First-principles data

crystal, system, functional, remark, result
w-AlN, "complex formed by aluminum-site yttrium and a nitrogen interstitial, charge -3, atom: Al with 5 N at 1.91 to 2.02 Å, 2.0 Å from the defect", PBEsol ΔSCF on r2SCAN geometries, "such values missed their lab check, which had only other elements", Al 2p core-level shift relative to the perfect crystal -1.70 eV
clean (10-10)-oriented GaN surface, "F atom (bonded to B, and to Ga of the surface) of intact adsorbed BF3, surface coverage 1.01 nm⁻²", PBEsol ΔSCF on r2SCAN+rVV10 geometries, "its lab check passed, but had no case like this; partly dissociated, with a bond stretched by over 18%", BE(F 1s) relative to E_vac of the surface prior to adsorption (single-line experimental calibration) 690.77 eV
bare Mo(110), "band of the C-H stretch of CH2 bonded to three Mo (the higher in wavenumber of 2 such; one mode per cell) at the reacting site after the step Me* → CH2* + H* (earlier: Me is adsorbed alone), 1.1 nm² cell", rev-vdW-DF2, the product may have lower forms, mean length of the bonds involved in the stretch 1.106 Å
single H2 on free-standing 1L 1H-MoS2 (one molecule) with one Mo and all six of its S neighbours missing, -, rev-vdW-DF2 on r2SCAN+rVV10 geometries, r2SCAN+rVV10 missed its lab check on the few such cases measured; the molecule can also react with the sheet, E(physisorbed system) − E(clean surface) − E(free adsorbate) -0.060 eV
surface reaction CH3OH* → CH2OH* + H* over Ru(0001) at a Me-amd coverage of 3.1 per nm², "1.59 nm² cell, Me-amd: N,N'-dimethylacetamidinate", harmonic transition-state theory on RPBE//rev-vdW-DF2, "the reactant is unbound in this method, so this means little", log10 k_f(200 °C) in s⁻¹ -7.9; log10 k_f(300 °C) in s⁻¹ -4.7; log10 k_f(400 °C) in s⁻¹ -2.5
"amorphous multicomponent oxide with In, Ga and Zn cations in a mole ratio of 4:1:1", "O atom (bonded to 3 In; 2.29 Å from the defect) at an O vacancy with one H 2.9 Å away (charge -1; as H on metal; the missing O was bonded to 3 In and 1 Zn; the metals nearest to the vacant site are In at 1.9 Å, In at 2.1 Å, Zn at 2.2 Å, In at 2.2 Å and In at 3.6 Å)", r²SCAN, "not checked against measurements; a learned potential made the glass; it may ionize in a larger cell; metals trap two of the electrons, and in HSE06 such forms are almost never as stable as charge +1; without the cell's charged background, about 0.2 eV higher per unit of positive charge; with the core hole its sign may differ", "O 1s binding energy shift without final-state effects, relative to the O average in the defect-free film -0.76 eV; initial-state chemical shift of the O 1s XPS binding energy from the same atom's defect-free value 0.03 eV"
bare (111) surface of cubic bixbyite Y2O3, "surface O atom (bonded to H and 3 Y; 0.2 Å above the adsorbate-free surface's top heavy atom) beside reacted HCOOH (split into CHO2 (on Y) and H (on O)), surface coverage 0.52 nm⁻²", r2SCAN+rVV10, other products may be lower, interatomic distance between bonded O and H atoms 0.96 Å; smallest bonded O–Y distance 2.41 Å; longest O–Y bond 2.43 Å
Ca-doped tetragonal (P42/nmc) HfO2 with Ca on 6.25% of cation sites and compensating vacancies on 3.12% of O sites, "+2% biaxial strain relative to the polar phase's (001) plane, lowest-energy orientation for this phase, one Hf30Ca2O62 SQS cell", DFT-LDA, "the same calculation in r2SCAN+rVV10 missed its lab check; the tetragonal cell is distorted, and is tetragonal only on average", total energy relative to the ferroelectric orthorhombic (Pca2_1) film 5.1 meV per formula unit